Calculated properties

Ag3HfNaTe4 (P-43m, cubic) by DFT-PBEsol -> elastic constant C44 3.00 GPa, Poisson's ratio (Hill average) 0.425, longitudinal speed of sound in a polycrystal 2.549 km/s, transverse speed of sound in a polycrystal 0.922 km/s, elastic Debye temperature 99.18 K